Computed values

an O vacancy with added S near the interface of amorphous HfO2 on amorphous InGaZn4O7 (0.6 Å into the amorphous InGaZn4O7 from interface 1) was studied in HISS (remark: one site in one model; shallow levels aren't counted; the passivant doesn't stay bonded at the defect; includes a wider rearrangement of the stack; a more oxidized form may be more stable; a charge that is stable in HSE06 wasn't tried in r2SCAN), where its stable charge with the Fermi level at the VBM of amorphous InGaZn4O7 equals 6 e.
Within r2SCAN+rVV10 with HSE06 band edges, P on As's site in Al2SbAs (P-4m2) (an ordered alloy, with the pure elements as reservoirs) (remark: not checked against measurements) is found to have a formation energy with Fermi level in mid gap of -0.08 eV and a most stable charge with Fermi level in mid gap of 0.00 e.